{"compound": "ScIn2AlO6", "space_group": "R3", "system": "neutral interstitial Li (Li_i), periodic cell with 40 atoms", "method": "LAK", "theoretical maximum bandgap in the neighbourhood of the Fermi energy [eV]": 3.659, "theoretical energy gap between occupied and unoccupied states [eV]": 0.000}